Calculations on a slab model of the tetragonal Hf0.5Zr0.5O2 (001) surface (P42/nmc, free-standing, 2 cation layers) (3.6 × 3.6 × 5.2 Å cell setting, Hf/Zr ordered in alternate layers, 2 O removed per 26 Å² of each surface and 2 F added per atom removed) with r²SCAN+rVV10 (remark: not checked against measurements; the film left that phase as it relaxed, and what it became depends on the search) yield a surface relaxation of the metal-layer spacing d_1,2 compared with the bulk crystal (first layer outermost, mean of both surfaces) of 4.3 %. With r²SCAN+rVV10, we obtain for a freestanding (110)-oriented monoclinic HfO2 (P21/c) thin film with a thickness of 8 cation layers (adsorbate: O as peroxide, atoms added per face per cell: 3, cell area: 38 Å²) (remark: not checked against measurements) a surface relaxation of the metal-layer spacing d_1,2 compared with the bulk crystal (first layer outermost, mean of both surfaces) of -9.4 %, a surface relaxation of the metal-layer spacing d_2,3 compared with the bulk crystal (first layer outermost, mean of both surfaces) of 3.1 %, a surface relaxation of the metal-layer spacing d_3,4 compared with the bulk crystal (first layer outermost, mean of both surfaces) of -0.9 % and a surface relaxation of the metal-layer spacing d_4,5 compared with the bulk crystal (first layer outermost, mean of both surfaces) of 0.6 %. With r²SCAN+rVV10, we obtain for an unsupported (110) nanosheet comprising 8 cationic layers of orthorhombic Pca21-ZrO2 (polar axis ∥ c, double-sided NH3 adsorption at 1 per 37 Å² per face) (remark: not checked against measurements) a surface relaxation of the metal-layer spacing d_1,2 compared with the bulk crystal (first layer outermost, mean of both surfaces) of -7.5 %, a surface relaxation of the metal-layer spacing d_2,3 compared with the bulk crystal (first layer outermost, mean of both surfaces) of 3.3 %, a surface relaxation of the metal-layer spacing d_3,4 compared with the bulk crystal (first layer outermost, mean of both surfaces) of -2.0 % and a surface relaxation of the metal-layer spacing d_4,5 compared with the bulk crystal (first layer outermost, mean of both surfaces) of 1.1 %.